formula  case  theory  H restoring force (t = 2.73 fs) [eV/Å]  H restoring force (t = 6.02 fs) [eV/Å]  H restoring force (t = 12.08 fs) [eV/Å]
Ge(100)-(2×1):H with one H per dimer Ge atom  recoil ejection of H from the surface, kick 25° from the outward normal at a random open azimuth to the H atom, which has 1 H-Ge bond to the surface and is outermost, 1.28 nm² cell at 0 K, one trajectory after a recoil of 3.262 eV  r²SCAN molecular dynamics  2.46  1.28  0.44